First-principles data

HfOSc₂V [P4/mmm, tetragonal], on the lattice of Sc2HfNbO
functional: r²SCAN
density of states within about 0.2 eV of the Fermi level: 0.750 states/eV per atom
spin polarisation near the Fermi level: -4.64 %
largest spin moment on one atom: 2.254 μB

RbLi2SbBr6 [R-3], +1.6% biaxial strain in the (0001) plane, other dimensions held
functional: r²SCAN
remark: without LO-TO splitting
highest zone-center phonon: 250 cm-1